First-principles data

orthorhombic RbVSe<sub>2</sub> (#70); r2SCAN+rVV10; one-dimensional r.m.s. amplitude of vibration of rubidium atoms at 0 K: 0.058 Å; one-dimensional r.m.s. amplitude of vibration of vanadium atoms at 0 K: 0.048 Å; one-dimensional r.m.s. amplitude of vibration of selenium atoms at 0 K: 0.051 Å